Calculated properties

crystal; symmetry; system; theory; result
Ir2RhNiAl4; #99; neutral Ir antisite on the Ni site (Ir_Ni), 32 atoms per supercell; LDA; density of states within about 0.4 eV of the Fermi level 0.315 states/eV per atom
RhCu2Zn5; C2/m; neutral Rh-on-Zn antisite (next to 4 Cu, 2 Rh and 6 Zn), 32-atom cell; HSE06; density of states within about 0.4 eV of the Fermi level 0.232 states/eV per atom
Zr6FeSn2; #189; -; GAM; density of states within about 0.4 eV of the Fermi level 0.998 states/eV per atom
MgMoIr2; #123; -; r2SCAN; density of states within about 0.4 eV of the Fermi level 0.538 states/eV per atom
Ru6RhAl7; #123; Ni at the Ru position (Ni_Ru) (site 3 of 3), 8.33% Ni substitution; HSE06; density of states within about 0.4 eV of the Fermi level 0.436 states/eV per atom
ScPd5S; #123; neutral Sc vacancy (V_Sc), 28 atoms per supercell; OFR2; density of states within about 0.4 eV of the Fermi level 0.446 states/eV per atom
ZrPt2Ag; I4/mmm; Ga substituting for Pt, 1 in 16; HSE06; density of states within about 0.4 eV of the Fermi level 0.285 states/eV per atom
SrPt4Ga2; #136; neutral Sr vacancy (V_Sr), 28 atoms per supercell; r2SCAN; density of states within about 0.4 eV of the Fermi level 0.344 states/eV per atom
Fe3Co4Pt; #139; neutral Co antisite on the Pt site (Co_Pt), 32 atoms per supercell; PBEsol; "density of states within about 0.4 eV of the Fermi level 0.869 states/eV per atom; spin polarisation near the Fermi level -53.95 %; net spin moment of the cell 62.72 μB; largest spin moment on one atom 2.839 μB"
γ-MoC; -; Lu at the Mo position (Lu_Mo), 1-in-18 replacement; HSE03; density of states within about 0.4 eV of the Fermi level 0.276 states/eV per atom
Sc4BiAs2; #11; -; r2SCAN+D3(BJ); density of states within about 0.4 eV of the Fermi level 0.573 states/eV per atom
TaWS2Se2; -; Sb at the Se position (Sb_Se) (next to 1 Ta and 2 W) in a sheet, 1-in-12 replacement; HSE06; density of states within about 0.4 eV of the Fermi level 0.278 states/eV per atom
Sc3FeC3; Cmcm; -; PBEsol; "density of states within about 0.4 eV of the Fermi level 0.615 states/eV per atom; spin polarisation near the Fermi level 0.32 %; largest spin moment on one atom 0.275 μB"
MnGa; R-3m; -; PBEsol; "density of states within about 0.4 eV of the Fermi level 0.914 states/eV per atom; spin polarisation near the Fermi level 23.15 %; largest spin moment on one atom 1.990 μB"
ZrAl17B36; R-3m; -; HSE12+SOC; density of states within about 0.4 eV of the Fermi level 0.084 states/eV per atom
NbIr3; #221; Ti at the Ir position (Ti_Ir), 1-in-24 replacement; PBEsol; density of states within about 0.4 eV of the Fermi level 0.478 states/eV per atom